Computed values

K2Pt in Fm-3m
functional: SCAN
remark: doubtful: it includes the strain energy of another functional's geometry
formation energy: 0.0 eV per atom

Ga3Al2P4Sb in Imm2, (010) surface, 4.0 Å film
functional: GGA-PBEsol
surface energy: 0.7 J/m²

Hf2RhZn in P4/mmm, (110) surface, 4.6 Å film
functional: r2SCAN+rVV10+SOC
work function: 4.4 eV

TaIrAl2 in P4/mmm, Pb substituting for Al, 1 in 16
functional: r2SCAN-L
density of states within about 0.4 eV of the Fermi level: 0.298 states/eV per atom

ZrTaNb2 intermetallic in P4/mmm, no. 123, point defect V_Zr^{×}, simulation box of 32 atoms
functional: r2SCAN+D3(BJ)
density of states within about 0.4 eV of the Fermi level: 1.260 states/eV per atom

Rh8Ni intermetallic in I4/mmm, no. 139, (110) facet, 16.9 Å thick film
functional: r²SCAN
work function: 5.1 eV

baddeleyite-type TaNO, point defect P_N, 1 out of 16
functional: rev-vdW-DF2
calculated widest gap near the Fermi level: 1.271 eV
calculated gap between filled and empty levels: 1.271 eV
experiment: undoped TaNO (P21/c): band gap = 2.4 eV (powder, metal-loaded photocatalyst)

Y4RuIr2 intermetallic in R-3m, no. 166
functional: r²SCAN
formation energy: -0.7 eV per atom